Relaxed structures from a DFT study of the reaction N-AlEt2* + NH3 + NH3 → N-AlEt(NH2)* + C2H6 + NH3 (co-reactant's ligand exchange; following N-H* + AlEt3 → N-AlEt2* + C2H6; the grafted Al is bonded to one N and two NH2 of the surface) on β-Si3N4(0001) with 6.0 NH2 and 6.0 NH per nm²

They can include metastable forms, forms that only their symmetry keeps from distorting, and reference structures, such as a clean host or a free molecule. Many lattices were held, and may come from another functional. Learned potentials proposed many of the starting structures, and made any amorphous part.

A slab (1 Al, 4 C, 54 H, 69 N and 45 Si atoms), relaxed in r2SCAN+rVV10 with the first 60 atoms held:
173
Lattice="13.1581 0 0 -6.5791 11.3953 0 0 0 27.5" pbc="T T F"
H 10.907 0.976 6
H 6.859 1.361 6
H 1.971 1.461 6
H 4.328 4.775 6
H 0.28 5.159 6
H 8.55 5.26 6
H -2.251 8.573 6
H 6.859 8.958 6
H 1.971 9.058 6
H 4.546 1.866 6.36
H -0.657 2.727 6.36
H 9.268 3.005 6.359
H -2.033 5.664 6.36
H 5.922 6.525 6.36
H 2.69 6.803 6.359
H 4.546 9.463 6.36
H -0.657 10.323 6.36
H -3.89 10.602 6.359
N 8.772 0 7.197
Si 10.487 0.212 7.197
Si 7.731 1.378 7.197
Si 1.52 2.207 7.197
N -0.203 2.392 7.197
N 4.609 2.426 7.197
N 8.752 2.779 7.197
N 2.193 3.798 7.197
Si 3.908 4.011 7.197
Si 1.152 5.177 7.197
Si 8.099 6.006 7.197
N -1.97 6.225 7.197
N 6.376 6.19 7.197
N 2.173 6.577 7.197
N -4.386 7.597 7.197
Si -2.672 7.809 7.197
Si 7.731 8.975 7.197
Si 1.52 9.804 7.197
N -0.203 9.989 7.197
N 4.609 10.023 7.197
N -4.406 10.375 7.197
N 4.386 0 8.649
N 10.985 1.02 8.649
N 1.97 1.372 8.649
N 6.782 1.406 8.649
Si 5.059 1.591 8.649
Si -1.152 2.42 8.649
Si 9.251 3.586 8.649
N -2.193 3.798 8.649
N 4.406 4.818 8.649
N 0.203 5.205 8.649
N 8.549 5.171 8.649
Si -1.52 5.39 8.649
Si 5.427 6.218 8.649
Si 2.672 7.384 8.649
N 4.386 7.597 8.649
N -2.173 8.617 8.649
N 1.97 8.969 8.649
N 6.782 9.003 8.649
Si 5.059 9.188 8.649
Si -1.152 10.017 8.649
Si -3.908 11.183 8.649
Si 10.492 0.195 10.096
Si 7.738 1.383 10.095
Si 1.503 2.209 10.101
N -0.222 2.401 10.088
N 4.615 2.411 10.096
N 8.745 2.795 10.098
N 2.193 3.798 10.133
Si 3.915 3.999 10.103
Si 1.158 5.189 10.1
Si 8.086 6.007 10.104
N -1.963 6.216 10.095
N 6.362 6.189 10.095
N 2.187 6.582 10.088
N -4.38 7.596 10.138
Si -2.659 7.806 10.104
Si 7.742 8.985 10.102
Si 1.503 9.802 10.095
N -0.22 9.993 10.106
N 4.629 10.011 10.095
N -4.394 10.387 10.098
N 2.194 11.393 10.119
N 10.982 1.01 11.541
N 6.788 1.395 11.547
Si -1.192 2.423 11.531
Si 2.676 7.399 11.544
N 1.969 8.968 11.526
N 1.943 1.376 11.558
Si 5.071 1.578 11.552
Si 9.214 3.596 11.57
N 10.932 3.806 11.644
N 4.425 4.791 11.561
N 0.206 5.216 11.551
N 8.521 5.179 11.568
Si -1.513 5.384 11.553
Si 5.422 6.205 11.56
N 4.396 7.596 11.643
N -2.162 8.611 11.562
N 6.811 9.012 11.561
Si 5.088 9.184 11.557
Si -1.12 10.008 11.61
Si -3.906 11.202 11.555
N -2.189 11.39 11.66
N 4.565 2.436 12.947
N -0.196 2.46 12.898
N 6.427 6.233 12.945
N -2.013 6.251 12.947
N 2.187 6.499 12.912
N 4.605 10.054 12.939
N -4.402 10.331 12.941
Si 10.496 0.219 13.003
Si 7.728 1.294 12.99
Si 1.482 2.221 13.002
N 8.708 2.704 12.956
Si 3.895 4.014 13.019
Si 1.146 5.152 13.008
Si 8.118 6.02 13.029
Si -2.673 7.823 12.999
Si 7.727 8.97 13.033
Si 1.531 9.777 12.998
N -0.156 10.004 13.01
N 2.219 11.364 13.144
N 2.192 3.785 13.17
N -4.37 7.613 13.203
H 4.116 1.795 13.6
H 9.486 2.636 13.617
H -0.535 3.118 13.599
H -2.471 5.619 13.608
H 2.947 6.448 13.592
H 6.08 6.915 13.622
H 4.106 9.424 13.58
H -3.792 10.524 13.73
N 2.273 8.929 14.311
N 6.724 1.124 14.437
N 10.905 1.141 14.409
N 1.869 1.399 14.447
N 4.335 4.918 14.422
N 0.155 5.076 14.42
N 8.696 5.183 14.425
N 6.736 8.897 14.438
H 11.882 1.368 14.544
H 6.007 1.844 14.509
H 8.397 4.225 14.548
H 5.315 5.133 14.545
H -0.558 5.78 14.545
H 1.954 7.981 14.46
N -2.052 8.631 14.471
H 1.466 0.493 14.633
H 6.016 9.597 14.557
Al -0.868 10.477 14.711
H -1.261 8.075 14.798
H 3.863 0.961 15.246
H -2.75 8.586 15.211
H 2.237 9.442 15.181
H 10.491 0.792 15.264
H 7.313 1.182 15.266
H 1.916 1.961 15.284
H 3.919 4.589 15.285
H 0.645 4.878 15.282
H 8.639 5.705 15.29
H 7.196 8.661 15.306
C 4.314 0.097 15.729
H -4.097 10.27 15.783
H 0.56 8.757 16.188
C 0.107 9.748 16.324
H 1.954 10.953 16.381
H 4.985 0.524 16.495
C -3.364 10.723 16.466
H -0.716 9.573 17.036
C 1.107 10.674 17.026
H -2.952 9.905 17.07
H -3.946 11.349 17.156
H 7.208 0.222 17.321
H 1.539 10.251 17.942

A slab (1 Al, 4 C, 60 H, 71 N and 45 Si atoms), relaxed in r2SCAN+rVV10 with the first 60 atoms held:
181
Lattice="13.1581 0 0 -6.5791 11.3953 0 0 0 27.5" pbc="T T F"
H 10.907 0.976 6
H 6.859 1.361 6
H 1.971 1.461 6
H 4.328 4.775 6
H 0.28 5.159 6
H 8.55 5.26 6
H -2.251 8.573 6
H 6.859 8.958 6
H 1.971 9.058 6
H 4.546 1.866 6.36
H -0.657 2.727 6.36
H 9.268 3.005 6.359
H -2.033 5.664 6.36
H 5.922 6.525 6.36
H 2.69 6.803 6.359
H 4.546 9.463 6.36
H -0.657 10.323 6.36
H -3.89 10.602 6.359
N 8.772 0 7.197
Si 10.487 0.212 7.197
Si 7.731 1.378 7.197
Si 1.52 2.207 7.197
N -0.203 2.392 7.197
N 4.609 2.426 7.197
N 8.752 2.779 7.197
N 2.193 3.798 7.197
Si 3.908 4.011 7.197
Si 1.152 5.177 7.197
Si 8.099 6.006 7.197
N -1.97 6.225 7.197
N 6.376 6.19 7.197
N 2.173 6.577 7.197
N -4.386 7.597 7.197
Si -2.672 7.809 7.197
Si 7.731 8.975 7.197
Si 1.52 9.804 7.197
N -0.203 9.989 7.197
N 4.609 10.023 7.197
N -4.406 10.375 7.197
N 4.386 0 8.649
N 10.985 1.02 8.649
N 1.97 1.372 8.649
N 6.782 1.406 8.649
Si 5.059 1.591 8.649
Si -1.152 2.42 8.649
Si 9.251 3.586 8.649
N -2.193 3.798 8.649
N 4.406 4.818 8.649
N 0.203 5.205 8.649
N 8.549 5.171 8.649
Si -1.52 5.39 8.649
Si 5.427 6.218 8.649
Si 2.672 7.384 8.649
N 4.386 7.597 8.649
N -2.173 8.617 8.649
N 1.97 8.969 8.649
N 6.782 9.003 8.649
Si 5.059 9.188 8.649
Si -1.152 10.017 8.649
Si -3.908 11.183 8.649
N 8.772 0 10.143
Si 10.493 0.2 10.102
Si 7.735 1.392 10.11
Si 1.505 2.207 10.101
N -0.219 2.393 10.091
N 4.617 2.413 10.091
N 8.762 2.791 10.093
N 2.191 3.799 10.134
Si 3.913 3.996 10.1
Si 1.158 5.19 10.102
Si 8.086 6.006 10.101
N -1.964 6.212 10.093
N 6.361 6.19 10.093
N 2.176 6.594 10.095
N -4.386 7.598 10.136
Si -2.664 7.799 10.103
Si 7.737 8.988 10.102
Si 1.504 9.805 10.105
N -0.22 9.988 10.096
N 4.616 10.01 10.093
N -4.4 10.389 10.094
Si -1.162 2.412 11.548
Si 5.411 6.207 11.548
N 4.383 0 11.644
N 11 0.998 11.559
N 1.943 1.374 11.555
N 6.8 1.429 11.566
Si 5.079 1.586 11.552
Si 9.249 3.596 11.554
N -2.191 3.8 11.64
N 4.408 4.803 11.551
N 0.213 5.228 11.557
N 8.53 5.17 11.556
Si -1.507 5.387 11.552
Si 2.663 7.403 11.556
N 4.381 7.594 11.637
N -2.162 8.595 11.56
N 1.945 8.976 11.567
N 6.791 9.017 11.555
Si 5.07 9.177 11.55
Si -1.164 10.008 11.559
Si -3.914 11.198 11.556
N -0.151 2.454 12.925
N 4.515 2.45 12.912
N 8.78 2.711 12.93
N -2.029 6.243 12.936
N 6.414 6.228 12.929
N 2.181 6.524 12.941
N -0.16 10.046 12.943
N 4.534 10.025 12.929
N -4.404 10.315 12.936
Si 10.481 0.216 13.016
Si 1.541 2.219 13.014
Si 3.889 4.033 13.013
Si 1.141 5.17 13.018
Si 8.105 6.006 13.009
Si -2.685 7.82 13.022
Si 7.721 8.956 13.017
Si 1.532 9.815 13.031
Si 7.706 1.378 13.067
N 8.776 0.008 13.235
N 2.186 3.81 13.186
N 8.768 7.59 13.185
H 4.088 1.816 13.589
H 9.514 2.703 13.636
H -0.473 3.163 13.586
H -2.425 5.609 13.629
H 2.951 6.456 13.611
H 6.074 6.905 13.613
H 4.11 9.392 13.608
H -3.638 10.256 13.61
H -0.493 10.748 13.608
H 5.967 2.115 14.218
H 12.039 1.347 14.281
N 11.063 1.083 14.401
N 2.095 1.377 14.412
N 6.7 1.435 14.427
N 4.344 4.925 14.42
N 0.134 5.107 14.428
N 8.586 5.14 14.445
N -2.245 8.726 14.413
N 6.716 8.887 14.422
N 2.068 8.956 14.437
H 1.813 0.416 14.547
H 8.146 4.225 14.509
H 5.33 5.118 14.538
H 1.789 7.982 14.477
H -1.281 8.996 14.545
H 6.038 9.628 14.539
H -0.515 5.874 14.551
H 10.964 0.575 15.272
H 2.11 1.898 15.278
H 3.948 4.563 15.279
H 0.659 4.94 15.278
H 8.35 5.682 15.271
H -2.696 8.487 15.284
H 7.218 8.703 15.281
H 1.823 9.42 15.305
H 8.995 0.37 15.63
H 9.875 3.963 15.784
H -2.591 11.199 15.927
Al 6.754 1.147 16.234
H 11.163 3.089 16.229
H -0.371 9.999 16.299
N 8.699 0.841 16.488
H 9.244 1.734 16.548
N 10.229 3.355 16.526
H 6.735 3.654 16.838
C -0.663 10.87 16.908
C -2.196 10.983 16.927
H 5.188 2.934 17.206
H 8.947 0.256 17.281
C 6.273 2.76 17.285
H -2.701 10.075 17.283
H 10.327 3.935 17.353
H 4.06 0.406 17.581
H -0.309 10.636 17.924
C 6.658 2.665 18.767
H 7.744 2.562 18.891
H 6.204 1.788 19.243
H 6.358 3.538 19.36

A slab (1 Al, 4 C, 60 H, 71 N and 45 Si atoms), relaxed in r2SCAN+rVV10 with the first 60 atoms held:
181
Lattice="13.1581 0 0 -6.5791 11.3953 0 0 0 27.5" pbc="T T F"
H 10.907 0.976 6
H 6.859 1.361 6
H 1.971 1.461 6
H 4.328 4.775 6
H 0.28 5.159 6
H 8.55 5.26 6
H -2.251 8.573 6
H 6.859 8.958 6
H 1.971 9.058 6
H 4.546 1.866 6.36
H -0.657 2.727 6.36
H 9.268 3.005 6.359
H -2.033 5.664 6.36
H 5.922 6.525 6.36
H 2.69 6.803 6.359
H 4.546 9.463 6.36
H -0.657 10.323 6.36
H -3.89 10.602 6.359
N 8.772 0 7.197
Si 10.487 0.212 7.197
Si 7.731 1.378 7.197
Si 1.52 2.207 7.197
N -0.203 2.392 7.197
N 4.609 2.426 7.197
N 8.752 2.779 7.197
N 2.193 3.798 7.197
Si 3.908 4.011 7.197
Si 1.152 5.177 7.197
Si 8.099 6.006 7.197
N -1.97 6.225 7.197
N 6.376 6.19 7.197
N 2.173 6.577 7.197
N -4.386 7.597 7.197
Si -2.672 7.809 7.197
Si 7.731 8.975 7.197
Si 1.52 9.804 7.197
N -0.203 9.989 7.197
N 4.609 10.023 7.197
N -4.406 10.375 7.197
N 4.386 0 8.649
N 10.985 1.02 8.649
N 1.97 1.372 8.649
N 6.782 1.406 8.649
Si 5.059 1.591 8.649
Si -1.152 2.42 8.649
Si 9.251 3.586 8.649
N -2.193 3.798 8.649
N 4.406 4.818 8.649
N 0.203 5.205 8.649
N 8.549 5.171 8.649
Si -1.52 5.39 8.649
Si 5.427 6.218 8.649
Si 2.672 7.384 8.649
N 4.386 7.597 8.649
N -2.173 8.617 8.649
N 1.97 8.969 8.649
N 6.782 9.003 8.649
Si 5.059 9.188 8.649
Si -1.152 10.017 8.649
Si -3.908 11.183 8.649
N 8.771 0 10.126
Si 10.492 0.2 10.101
Si 7.735 1.387 10.106
Si 1.505 2.208 10.1
N -0.219 2.393 10.093
N 4.619 2.412 10.097
N 8.758 2.792 10.096
N 2.193 3.798 10.132
Si 3.914 3.997 10.102
Si 1.16 5.19 10.102
Si 8.086 6.012 10.097
N -1.961 6.213 10.095
N 6.361 6.189 10.094
N 2.181 6.591 10.096
N -4.385 7.6 10.129
Si -2.664 7.799 10.101
Si 7.738 8.989 10.101
Si 1.507 9.805 10.102
N -0.219 9.989 10.094
N 4.618 10.009 10.093
N -4.398 10.39 10.095
Si 9.249 3.608 11.546
N 8.541 5.185 11.55
N 10.989 1.002 11.551
N 1.95 1.377 11.554
N 6.797 1.419 11.565
Si 5.079 1.587 11.56
Si -1.167 2.406 11.552
N -2.192 3.802 11.647
N 4.414 4.797 11.558
N 0.217 5.22 11.556
Si -1.501 5.387 11.553
Si 5.413 6.206 11.554
Si 2.664 7.403 11.559
N 4.384 7.594 11.646
N -2.166 8.6 11.557
N 1.953 8.977 11.556
N 6.796 9.012 11.555
Si 5.075 9.18 11.553
Si -1.16 10.007 11.555
Si -3.913 11.199 11.557
N 4.386 0 11.652
N -0.158 2.432 12.928
N 4.549 2.443 12.947
N 8.739 2.742 12.924
N 6.421 6.218 12.934
N -2.015 6.253 12.937
N 2.167 6.529 12.941
N -0.149 10.019 12.933
N 4.574 10.045 12.933
N -4.405 10.32 12.938
Si 10.486 0.216 13.021
Si 7.728 1.369 13.04
Si 1.532 2.214 13.013
Si 3.896 4.027 13.022
Si 1.144 5.163 13.02
Si 8.113 6.016 13.004
Si -2.678 7.827 13.019
Si 7.721 8.96 13.021
Si 1.55 9.814 13.023
N 8.781 0.012 13.155
N 2.192 3.8 13.181
N -4.382 7.598 13.182
H 4.069 1.813 13.595
H -0.498 3.097 13.623
H -2.397 5.616 13.633
H 2.916 6.498 13.634
H 6.084 6.898 13.618
H 4.164 9.419 13.627
H -3.648 10.275 13.621
H -0.509 10.675 13.624
H 9.3 2.976 13.733
N 2.087 1.374 14.412
H 5.962 1.952 14.378
N 4.335 4.931 14.426
N 0.142 5.088 14.434
N 8.623 5.167 14.439
N -2.231 8.723 14.429
N 6.726 8.879 14.43
N 2.105 9.012 14.437
H 1.787 0.419 14.548
N 11.055 0.894 14.504
H 12.061 1.038 14.486
N 6.799 1.378 14.483
H 8.07 4.34 14.644
H 5.315 5.141 14.557
H -0.497 5.86 14.577
H 1.794 8.07 14.627
H -1.244 8.9 14.562
H 6.047 9.614 14.578
H 10.647 1.765 14.825
H 8.602 5.776 15.25
H 2.076 1.901 15.275
H 3.915 4.601 15.286
H 0.667 4.901 15.28
H -2.661 8.395 15.285
H 7.225 8.661 15.282
H 2.155 9.588 15.272
H 10.143 4.121 15.688
H 9.64 0.234 15.98
H 4.078 0.674 16.12
Al 7.193 0.819 16.136
H -1.608 3.463 16.198
H 6.402 3.773 16.438
N 10.606 3.695 16.488
N 8.814 0.246 16.573
H 4.459 2.315 16.606
H 6.619 5.509 16.631
H 10.127 2.827 16.711
C 4.416 1.28 16.967
C 6.634 4.556 17.169
C 5.777 0.804 17.485
H 7.657 4.391 17.524
H 2.479 11.364 17.513
H 3.633 1.238 17.734
H -0.893 11.175 17.874
H 4.616 4.745 17.953
C 5.632 4.563 18.314
H 6.087 1.4 18.354
H 5.624 3.611 18.849
H 5.866 5.348 19.039

A slab (1 Al, 4 C, 60 H, 71 N and 45 Si atoms), relaxed in r2SCAN+rVV10 with the first 60 atoms held:
181
Lattice="13.1581 0 0 -6.5791 11.3953 0 0 0 27.5" pbc="T T F"
H 10.907 0.976 6
H 6.859 1.361 6
H 1.971 1.461 6
H 4.328 4.775 6
H 0.28 5.159 6
H 8.55 5.26 6
H -2.251 8.573 6
H 6.859 8.958 6
H 1.971 9.058 6
H 4.546 1.866 6.36
H -0.657 2.727 6.36
H 9.268 3.005 6.359
H -2.033 5.664 6.36
H 5.922 6.525 6.36
H 2.69 6.803 6.359
H 4.546 9.463 6.36
H -0.657 10.323 6.36
H -3.89 10.602 6.359
N 8.772 0 7.197
Si 10.487 0.212 7.197
Si 7.731 1.378 7.197
Si 1.52 2.207 7.197
N -0.203 2.392 7.197
N 4.609 2.426 7.197
N 8.752 2.779 7.197
N 2.193 3.798 7.197
Si 3.908 4.011 7.197
Si 1.152 5.177 7.197
Si 8.099 6.006 7.197
N -1.97 6.225 7.197
N 6.376 6.19 7.197
N 2.173 6.577 7.197
N -4.386 7.597 7.197
Si -2.672 7.809 7.197
Si 7.731 8.975 7.197
Si 1.52 9.804 7.197
N -0.203 9.989 7.197
N 4.609 10.023 7.197
N -4.406 10.375 7.197
N 4.386 0 8.649
N 10.985 1.02 8.649
N 1.97 1.372 8.649
N 6.782 1.406 8.649
Si 5.059 1.591 8.649
Si -1.152 2.42 8.649
Si 9.251 3.586 8.649
N -2.193 3.798 8.649
N 4.406 4.818 8.649
N 0.203 5.205 8.649
N 8.549 5.171 8.649
Si -1.52 5.39 8.649
Si 5.427 6.218 8.649
Si 2.672 7.384 8.649
N 4.386 7.597 8.649
N -2.173 8.617 8.649
N 1.97 8.969 8.649
N 6.782 9.003 8.649
Si 5.059 9.188 8.649
Si -1.152 10.017 8.649
Si -3.908 11.183 8.649
N 8.77 0 10.127
Si 10.49 0.201 10.1
Si 7.734 1.388 10.11
Si 1.505 2.207 10.102
N -0.219 2.392 10.094
N 4.62 2.412 10.096
N 8.761 2.792 10.097
N 2.192 3.798 10.132
Si 3.914 3.995 10.1
Si 1.159 5.188 10.1
Si 8.087 6.01 10.099
N -1.963 6.212 10.095
N 6.362 6.19 10.091
N 2.177 6.591 10.093
N -4.384 7.6 10.134
Si -2.663 7.801 10.103
Si 7.738 8.99 10.102
Si 1.504 9.806 10.1
N -0.221 9.989 10.096
N 4.618 10.012 10.091
N -4.397 10.39 10.096
N 4.407 4.804 11.55
Si 5.405 6.212 11.543
Si 5.073 9.183 11.549
N 10.986 1.002 11.553
N 1.953 1.376 11.556
N 6.803 1.422 11.568
Si 5.085 1.59 11.561
Si -1.164 2.402 11.554
Si 9.25 3.601 11.552
N 0.213 5.219 11.555
N 8.538 5.18 11.556
Si -1.505 5.385 11.553
Si 2.66 7.405 11.553
N 4.378 7.599 11.634
N -2.162 8.598 11.56
N 1.948 8.976 11.553
N 6.794 9.017 11.554
Si -1.157 10.008 11.564
Si -3.908 11.2 11.557
N 4.39 0.002 11.654
N -2.19 3.799 11.654
N -0.148 2.424 12.926
N 4.547 2.459 12.932
N 8.751 2.734 12.932
N 6.408 6.238 12.92
N -2.021 6.251 12.938
N 2.174 6.521 12.933
N -0.149 10.024 12.948
N 4.566 10.039 12.932
N -4.405 10.322 12.938
Si 10.481 0.213 13.02
Si 1.544 2.209 13.02
Si 3.895 4.035 13.016
Si 1.146 5.16 13.011
Si 8.096 6.022 12.998
Si -2.684 7.828 13.023
Si 7.719 8.963 13.019
Si 1.55 9.816 13.019
Si 7.711 1.371 13.066
N 8.777 0.012 13.176
N 2.191 3.802 13.186
N 8.771 7.596 13.182
H 4.131 1.825 13.617
H -0.5 3.06 13.638
H -2.392 5.618 13.642
H 2.941 6.464 13.607
H 6.074 6.922 13.6
H 4.128 9.41 13.608
H -3.644 10.27 13.617
H -0.485 10.709 13.627
H 9.322 2.944 13.741
N 2.101 1.379 14.425
H 6.046 2.11 14.378
N 4.333 4.956 14.41
N 0.147 5.123 14.442
N -2.249 8.726 14.424
N 6.721 8.882 14.426
N 2.153 8.968 14.398
H 12.097 0.838 14.518
N 11.081 0.866 14.507
N 6.777 1.407 14.481
H 5.314 5.17 14.526
N 8.529 5.175 14.468
H -0.456 5.933 14.539
H 1.841 8.013 14.517
H 1.816 0.42 14.567
H 8 4.314 14.59
H -1.282 8.978 14.569
H 6.016 9.596 14.551
H 10.838 1.814 14.783
H 2.106 1.909 15.286
H 3.938 4.61 15.276
H 0.724 5.029 15.273
H 8.327 5.785 15.256
H -2.704 8.472 15.289
H 7.217 8.696 15.288
H 2.072 9.482 15.266
H 10.072 4.353 15.521
H -1.522 3.909 15.563
H 9.613 0.535 15.927
H 0.106 9.777 15.948
N 10.727 3.719 15.991
Al 7.034 0.946 16.239
H 4.499 2.677 16.165
H 9.397 2.007 16.52
N 9.007 1.058 16.581
H -2.171 10.718 16.604
C -0.003 10.478 16.787
H 10.808 4.038 16.953
C 4.766 2.588 17.226
H 6.799 3.312 17.162
C -1.434 10.368 17.338
C 6.277 2.37 17.404
H 9.223 0.717 17.515
H 4.192 1.742 17.616
H -1.715 9.341 17.61
H 0.697 10.105 17.553
H 4.393 3.489 17.731
H -1.565 10.981 18.235
H 6.488 2.198 18.47

A slab (1 Al, 4 C, 60 H, 71 N and 45 Si atoms), relaxed in r2SCAN+rVV10 with the first 60 atoms held:
181
Lattice="13.1581 0 0 -6.5791 11.3953 0 0 0 27.5" pbc="T T F"
H 10.907 0.976 6
H 6.859 1.361 6
H 1.971 1.461 6
H 4.328 4.775 6
H 0.28 5.159 6
H 8.55 5.26 6
H -2.251 8.573 6
H 6.859 8.958 6
H 1.971 9.058 6
H 4.546 1.866 6.36
H -0.657 2.727 6.36
H 9.268 3.005 6.359
H -2.033 5.664 6.36
H 5.922 6.525 6.36
H 2.69 6.803 6.359
H 4.546 9.463 6.36
H -0.657 10.323 6.36
H -3.89 10.602 6.359
N 8.772 0 7.197
Si 10.487 0.212 7.197
Si 7.731 1.378 7.197
Si 1.52 2.207 7.197
N -0.203 2.392 7.197
N 4.609 2.426 7.197
N 8.752 2.779 7.197
N 2.193 3.798 7.197
Si 3.908 4.011 7.197
Si 1.152 5.177 7.197
Si 8.099 6.006 7.197
N -1.97 6.225 7.197
N 6.376 6.19 7.197
N 2.173 6.577 7.197
N -4.386 7.597 7.197
Si -2.672 7.809 7.197
Si 7.731 8.975 7.197
Si 1.52 9.804 7.197
N -0.203 9.989 7.197
N 4.609 10.023 7.197
N -4.406 10.375 7.197
N 4.386 0 8.649
N 10.985 1.02 8.649
N 1.97 1.372 8.649
N 6.782 1.406 8.649
Si 5.059 1.591 8.649
Si -1.152 2.42 8.649
Si 9.251 3.586 8.649
N -2.193 3.798 8.649
N 4.406 4.818 8.649
N 0.203 5.205 8.649
N 8.549 5.171 8.649
Si -1.52 5.39 8.649
Si 5.427 6.218 8.649
Si 2.672 7.384 8.649
N 4.386 7.597 8.649
N -2.173 8.617 8.649
N 1.97 8.969 8.649
N 6.782 9.003 8.649
Si 5.059 9.188 8.649
Si -1.152 10.017 8.649
Si -3.908 11.183 8.649
N 8.772 0.001 10.144
Si 10.493 0.2 10.102
Si 7.735 1.392 10.111
Si 1.505 2.207 10.101
N -0.219 2.392 10.091
N 4.618 2.412 10.091
N 8.763 2.79 10.093
N 2.191 3.798 10.132
Si 3.913 3.996 10.1
Si 1.158 5.19 10.102
Si 8.086 6.006 10.102
N -1.964 6.213 10.093
N 6.361 6.189 10.092
N 2.175 6.594 10.095
N -4.386 7.598 10.135
Si -2.664 7.8 10.103
Si 7.737 8.988 10.102
Si 1.504 9.805 10.105
N -0.22 9.989 10.096
N 4.616 10.01 10.092
N -4.4 10.39 10.094
Si -1.163 2.412 11.548
Si 5.41 6.206 11.547
Si 5.07 9.174 11.547
N 4.383 0.001 11.644
N 10.999 0.997 11.56
N 1.941 1.374 11.556
N 6.801 1.431 11.568
Si 5.08 1.586 11.553
Si 9.249 3.598 11.554
N -2.191 3.8 11.64
N 4.407 4.802 11.55
N 0.213 5.228 11.556
N 8.53 5.171 11.557
Si -1.507 5.388 11.553
Si 2.661 7.404 11.556
N 4.379 7.592 11.633
N -2.161 8.595 11.561
N 1.943 8.977 11.567
N 6.791 9.019 11.555
Si -1.164 10.009 11.56
Si -3.914 11.199 11.557
N 4.513 2.45 12.913
N -0.155 2.451 12.928
N 8.782 2.712 12.931
N -2.029 6.244 12.936
N 6.414 6.228 12.926
N 2.18 6.526 12.941
N -0.16 10.047 12.944
N 4.528 10.018 12.925
N -4.404 10.317 12.937
Si 10.48 0.21 13.013
Si 1.539 2.22 13.014
Si 3.887 4.033 13.012
Si 1.14 5.172 13.019
Si 8.104 6.009 13.01
Si -2.685 7.821 13.023
Si 7.72 8.957 13.017
Si 1.531 9.816 13.032
Si 7.706 1.379 13.07
N 8.776 0.009 13.235
N 2.184 3.81 13.183
N 8.768 7.593 13.183
H 4.086 1.816 13.591
H 9.502 2.729 13.649
H -0.474 3.164 13.588
H -2.419 5.61 13.632
H 2.947 6.462 13.613
H 6.072 6.901 13.614
H 4.097 9.383 13.599
H -3.638 10.257 13.611
H -0.494 10.746 13.612
H 5.965 2.117 14.208
H 12.067 1.296 14.265
N 11.091 1.04 14.416
N 2.087 1.381 14.415
N 6.701 1.441 14.429
N 4.342 4.925 14.419
N 0.132 5.103 14.426
N -2.246 8.724 14.416
N 6.712 8.887 14.419
N 2.073 8.961 14.438
H 1.811 0.418 14.548
H 8.151 4.235 14.525
H 5.329 5.111 14.543
N 8.584 5.152 14.45
H 1.789 7.989 14.492
H 6.022 9.618 14.524
H -0.517 5.866 14.562
H -1.281 8.99 14.555
H 11.04 0.457 15.246
H 2.094 1.901 15.281
H 3.941 4.567 15.277
H 0.641 4.9 15.278
H 8.341 5.699 15.273
H -2.704 8.488 15.285
H 7.205 8.713 15.285
H 1.846 9.436 15.304
H 9.008 0.435 15.68
H 10.959 2.856 15.777
H 9.908 4.085 15.872
H -2.584 11.22 15.876
Al 6.741 1.199 16.246
N 10.321 3.328 16.418
H -0.378 10.049 16.369
N 8.685 0.9 16.531
H 9.231 1.791 16.603
H 6.784 3.706 16.794
C -0.692 10.939 16.939
C -2.225 11.048 16.897
H 5.198 3.066 17.13
C 6.27 2.844 17.249
H 10.875 3.757 17.151
H 8.919 0.313 17.327
H -2.741 10.154 17.274
H 4.005 0.498 17.504
H -0.376 10.735 17.975
C 6.609 2.78 18.744
H 7.679 2.597 18.905
H 6.074 1.963 19.24
H 6.369 3.7 19.291
